Simulation summary

| formula | system | functional | remark | quadrupole coupling C_Q of ⁷¹Ga [MHz] |
|---|---|---|---|---|
| non-crystalline InGaZnO4 formed by cooling at 270 kelvin per picosecond | Ga atom (bonded to 4 O; 3.94 Å from the defect) at an O vacancy (charge 0; the missing O was bonded to 2 In and 1 Ga; nearest metals In at 1.7 Å, In at 1.8 Å, Ga at 2.4 Å, Ga at 3.5 Å and In at 3.7 Å) | LAK on r²SCAN geometries | such values missed their lab check; a learned potential made the glass; includes a lasting rearrangement of the glass; the sign means little, as η is near 1 | -9.7 |